formula  space group  theory  result
monoclinic AgCsKP  P2$_1$/m, no. 11  r2SCAN+rVV10  K NQCC (absolute value) 1.41 MHz; frequency of the uppermost K NQR line 0.775 MHz; main component V$_{zz}$ of the EFG tensor at Ag -23.4 ×10²¹ V/m²; Ag quadrupolar asymmetry parameter η$_Q$ 0.15; main component V$_{zz}$ of the EFG tensor at P -2.63 ×10²¹ V/m²; P quadrupolar asymmetry parameter η$_Q$ 0.55
hexagonal Al$_3$MnZr$_2$  P6$_3$/mmc, no. 194  r2SCAN  Mn NQCC (absolute value) 8.42 MHz; frequency of the uppermost Mn NQR line 2.32 MHz; main component V$_{zz}$ of the EFG tensor at Al -1.35 ×10²¹ V/m²; Al quadrupolar asymmetry parameter η$_Q$ 0.28; Al NQCC (absolute value) 4.79 MHz; frequency of the uppermost Al NQR line 1.42 MHz
monoclinic Cu$_2$Na$_2$S$_4$Zr  C2/m, no. 12  r2SCAN  Cu NQCC (absolute value) 9.63 MHz; frequency of the uppermost Cu NQR line 4.91 MHz; main component V$_{zz}$ of the EFG tensor at Zr -3.13 ×10²¹ V/m²; Zr quadrupolar asymmetry parameter η$_Q$ 0.93; Zr NQCC (absolute value) 13.3 MHz; frequency of the uppermost Zr NQR line 3.56 MHz
orthorhombic AlBMgO$_4$  Pnma, no. 62  r2SCAN  Al NQCC (absolute value) 7.75 MHz; frequency of the uppermost Al NQR line 2.15 MHz; main component V$_{zz}$ of the EFG tensor at B 0.87 ×10²¹ V/m²; B quadrupolar asymmetry parameter η$_Q$ 0.30; B NQCC (absolute value) 0.854 MHz; frequency of the uppermost B NQR line 0.433 MHz
triclinic C$_{26}$H$_{24}$CoN$_2$O$_{12}$  P-1, no. 2  r2SCAN+rVV10  Co NQCC (absolute value) 119 MHz; frequency of the uppermost Co NQR line 23.3 MHz
triclinic At$_3$Br$_2$Cl$_6$Sb  P-1, no. 2  r2SCAN+rVV10  Br NQCC (absolute value) 561 MHz; frequency of the uppermost Br NQR line 281 MHz
rhombohedral B$_2$NiO$_6$Pd  R-3, no. 148  r2SCAN+U  B NQCC (absolute value) 2.66 MHz; frequency of the uppermost B NQR line 1.33 MHz; main component V$_{zz}$ of the EFG tensor at O -11.3 ×10²¹ V/m²; O quadrupolar asymmetry parameter η$_Q$ 0.80; O NQCC (absolute value) 7.02 MHz; frequency of the uppermost O NQR line 1.92 MHz
trigonal Cs$_2$F$_6$Ti  P-3m1, no. 164  r2SCAN  Ti NQCC (absolute value) 6.85 MHz; frequency of the uppermost Ti NQR line 1.47 MHz; main component V$_{zz}$ of the EFG tensor at F 4.54 ×10²¹ V/m²; F quadrupolar asymmetry parameter η$_Q$ 0.14
orthorhombic NiSrZn$_2$  Cmcm, no. 63  r2SCAN  Ni NQCC (absolute value) 10.2 MHz; frequency of the uppermost Ni NQR line 5.10 MHz; main component V$_{zz}$ of the EFG tensor at Zn 5.73 ×10²¹ V/m²; Zn quadrupolar asymmetry parameter η$_Q$ 0.37; Zn NQCC (absolute value) 16.9 MHz; frequency of the uppermost Zn NQR line 4.95 MHz
EuAlB3O7  Cmme  r2SCAN  Al NQCC (absolute value) 14.6 MHz; frequency of the uppermost Al NQR line 4.24 MHz
SrCa8As6  R-3  r2SCAN+rVV10  As NQCC (absolute value) 17.8 MHz; frequency of the uppermost As NQR line 10.0 MHz
tetragonal ordered Zr$_{0.5}$Ti$_{0.5}$NiCuAl  P-4m2, no. 115  r2SCAN  Ti NQCC (absolute value) 6.59 MHz; frequency of the uppermost Ti NQR line 1.41 MHz; main component V$_{zz}$ of the EFG tensor at Ni 0.64 ×10²¹ V/m²; Ni quadrupolar asymmetry parameter η$_Q$ 0.58; Ni NQCC (absolute value) 2.52 MHz; frequency of the uppermost Ni NQR line 1.33 MHz